{"compound": "cubic Bi₂Hg₃", "space_group": "Pn3̄m", "method": "DFT-LDA", "volume per atom [Å³ per atom]": 32.4}
{"compound": "Ti2InN", "space_group": "P63/mmc", "system": "-0.75% uniaxial strain along [11-20]", "method": "SevenNet-0 (machine-learned potential)", "strain energy Es [meV per atom]": 0.317, "σ (uniaxial, tension positive) [GPa]": -0.935}
{"compound": "orthorhombic AgBiCl₂S", "space_group": "Cmcm", "method": "PBEsol+D3(BJ)", "reciprocal of the direction-averaged inverse hole effective mass [m_0]": 0.825}
{"compound": "cubic scandium aluminate (ScAlO₃)", "space_group": "Pm3̄m", "method": "HSE06 hybrid DFT", "calculated energy gap [eV]": 2.85}